Simulation summary

Compound  Space group  Case  Theory  Refractive index at 589 nm with excitons  expt.
10H-SiC  #156  under biaxial strain of +1% in the (10-10) plane  HSE06+BSE  2.655  unstrained SiC (β): refractive index 2.63 (red light)
Sr5MgO6  C2/m  -  HSE06+BSE  2.013  -